W substituting for In, with extra H, close to the interface of amorphous Al2O3 with bixbyite-type In2O3(001), 6.6 Å into the bixbyite In2O3 from interface 1 / r2SCAN (remark: one site in one model; one charge is only metastable; the passivant doesn't stay bonded at the defect; the same calculation in HSE06 missed its lab check) / thermodynamic charge transition level ε(+3/+2) above the valence-band maximum of bixbyite In2O3 2.39 eV / thermodynamic charge transition level ε(+3/+1) above the valence-band maximum of bixbyite In2O3 2.30 eV / thermodynamic charge transition level ε(+2/+1) above the valence-band maximum of bixbyite In2O3 2.21 eV